Q: What does ωB97X-D3(BJ) give for the pre-reaction complex of the gas-phase ligand exchange RhH2Cl + AlH3 → RhH3 + AlH2Cl (multiplicity: singlet)?
A: The S − S(separated reactants) at 298 K and 1 bar is -136.5 J/(mol K), the length of the additional Rh-Al bond between the two reactants is 2.41 angstrom, the Rh-Al MBO (additional reactant–reactant bond) is 0.69, the length of the additional H-Al bond between the two reactants is 1.97 angstrom, the H-Al MBO (additional reactant–reactant bond) is 0.21 and the total Hirshfeld charge of the reactant 1 fragment is -0.01 e.

Task: estimate the DFT-r2SCAN result for a pair of substitutional ruthenium (replacing copper) and interstitial carbon atoms in copper dialuminide (CuAl2) (I4/mcm, No. 140) (θ phase, supercell of 96 sites, pair separation 3.92 Å, 1 common host neighbour, C coordinated by 4 Al).
Answer: change in relaxation volume upon pair formation 0.0 Å^3, largest shift in position of any host atom 0.20 angstrom, net Bader charge of ruthenium -3.96 e, shortest Ru-Al interatomic distance 2.48 angstrom, displacement of Ru from the ideal lattice site 0.03 angstrom and net Bader charge of carbon -2.62 e

Q: What does HSE06 on r2SCAN geometries give for an O atom (bonded to 2 Ga and 2 Zn; 3.89 Å from the defect) at an O vacancy holding one H (charge +1; as H on metal; the missing O was bonded to 2 In and 2 Ga; nearest metals Ga at 1.9 Å, Ga at 2.4 Å, In at 2.4 Å, In at 2.8 Å and In at 3.4 Å) in In-Ga-Zn oxide (amorphous, 2:3:1 metal atomic ratio) (remark: such values missed their lab check; a learned potential made the glass)?
A: The ¹⁷O C_Q is 3.77 MHz.

Task: estimate the PBEsol on HSE06 geometries result for a pair made of O-site S and Hf-site Sn in baddeleyite-type hafnium dioxide (charge -1, spin 1/2, on the O site with 3 Hf at a mean 2.08 Å, about C1 symmetry, nucleus: O with 3 Hf at 2.14 to 2.22 Å, 1 Sn at 2.20 Å and 1 O at 2.46 Å, 2.2 Å from the atom with the most spin) (remark: this charge is never the stable one).
Answer: isotropic hyperfine parameter a for ¹⁷O -106 MHz, ¹⁷O anisotropic HFCC A_aniso (A∥ = A_iso + 2A_aniso) -11.4 MHz, C_Q(¹⁷O) -1.25 MHz and local spin population from Voronoi analysis 0.091 electrons

Q: What does G0W0@ωB97X-D3(BJ)//ωB97X-D3(BJ) give for gaseous ZnFBr (name: bromofluorozinc) (remark: not checked against measurements)?
A: The binding energy of occupied level 2, counted from the highest, with levels of like energy grouped is 13.0 eV, the binding energy of occupied level 3, counted from the highest, with levels of like energy grouped is 13.9 eV, the binding energy of occupied level 4, counted from the highest, with levels of like energy grouped is 14.6 eV, the binding energy of occupied level 5, counted from the highest, with levels of like energy grouped is 19.0 eV, the binding energy of occupied level 6, counted from the highest, with levels of like energy grouped is 19.1 eV and the binding energy of occupied level 7, counted from the highest, with levels of like energy grouped is 24.5 eV.

Task: estimate the DFT-HSE06 result for Ti-site Ni in rutile titanium(IV) oxide (P42/mnm, No. 136) (charge -1, spin 1/2, about C2h symmetry, nucleus: Ni with 6 O at 1.91 to 2.05 Å, part of the defect and with the most spin) (remark: transition-metal guests' couplings missed their lab check; the orbital term is left out, and may be large).
Answer: ⁶¹Ni anisotropic hyperfine interaction constant b (A_∥ = a + 2b) -71.9 MHz

Task: estimate the DFT-r2SCAN result for Zn-site Sb in B4 zinc monoxide (net spin moment: 0 μB for charge +3, 1 μB for charge +2, metastable defect configuration for charge +2) (remark: one charge is never the lowest (negative U); such barriers missed their lab check, and real ones can be far lower).
Answer: classical barrier for hole capture at charge state +2 (configuration-coordinate diagram) 0.00 eV

Q: What does DFT-HSE06 give for Zn on Sn's site next to a vacancy of O in rutile SnO2 (P42/mnm) (charge +1, spin 1/2, about Cs symmetry, nucleus: O with 2 Sn at 2.15 to 2.17 Å and 1 Zn at 2.30 Å, with the most spin)?
A: The oxygen-17 hyperfine interaction tensor eigenvalue closest to zero is 81.3 MHz, the oxygen-17 hyperfine interaction tensor eigenvalue with the middle absolute value is 83.2 MHz, the largest-magnitude principal value of the ¹⁷O hyperfine tensor is -319 MHz and the A_iso^core(¹⁷O) is 115 MHz.